Computed values

Compound  Space group  Case  Method  Remark  Result
TiSi  Pnma  anti-site disordering, long-range order parameter 0.75, where 1 is ordered and 0 random, begun with parallel moments, atoms at rest, averaged over directions  LDA + Kubo-Greenwood on PBEsol geometries  not checked against measurements; may be somewhat high, as the method gives the perfect crystal a resistivity too; the host has few or slow carriers, so it may be off severalfold; the lattice partly rebuilt itself on relaxing; a cell changed shape, which a film might not allow; relaxed without spin  spin-up residual resistivity (spin parallel to the initial moments) 370 μΩ cm; residual electrical resistivity of the down-spin subband alone (initial moments taken as spin up) 370 μΩ cm
Ni60Al15O25 in amorphous form  -  melt-quenched, begun with parallel moments, atoms at rest  PBEsol + Kubo-Greenwood  this method missed its lab check on glasses; its elements have begun to separate, so it may depend on the cell's size; a learned potential made the glass  spin-resolved residual resistivity, spin parallel to the initial moments 450 μΩ cm; spin-down residual resistivity, down being antiparallel to the initial moments 310 μΩ cm
Al3Ti  I4/mmm  anti-site disordering, D022 structure, long-range order parameter 0.89, where 1 is ordered and 0 random, begun with parallel moments, atoms at rest, averaged over directions  r²SCAN + Kubo-Greenwood on PBEsol geometries  not checked against measurements; this functional tends to overestimate metals' moments; relaxed without spin  spin-up residual resistivity (spin parallel to the initial moments) 200 μΩ cm; residual electrical resistivity of the down-spin subband alone (initial moments taken as spin up) 200 μΩ cm
amorphous Co50W50  -  melt-quenched, begun with parallel moments, atoms at rest  LDA + Kubo-Greenwood on PBEsol geometries  the same calculation in PBEsol missed its lab check on glasses; a learned potential made the glass  spin-resolved residual resistivity, spin parallel to the initial moments 240 μΩ cm; spin-down residual resistivity, down being antiparallel to the initial moments 240 μΩ cm
Co50Ti50 in amorphous form  -  melt-quenched, begun with parallel moments, atoms at rest  PBEsol + Kubo-Greenwood  this method missed its lab check on glasses; a learned potential made the glass  spin-resolved residual resistivity, spin parallel to the initial moments 340 μΩ cm; spin-down residual resistivity, down being antiparallel to the initial moments 340 μΩ cm
amorphous Ni3Si  -  melt-quenched, begun with parallel moments, atoms at rest  r²SCAN + Kubo-Greenwood on PBEsol geometries  the same calculation in PBEsol missed its lab check on glasses; one sample is partly crystalline; this functional tends to overestimate metals' moments; a learned potential made the glass  spin-resolved residual resistivity, spin parallel to the initial moments 180 μΩ cm; spin-down residual resistivity, down being antiparallel to the initial moments 190 μΩ cm
CoSi2  Fm-3m  randomly placed Co atoms on Si sites, 12.1 per 100 lattice sites, or 18% of the Si sites, begun with parallel moments, atoms at rest, averaged over directions  PBEsol + Kubo-Greenwood  -  spin-up residual resistivity (spin parallel to the initial moments) 270 μΩ cm; residual electrical resistivity of the down-spin subband alone (initial moments taken as spin up) 490 μΩ cm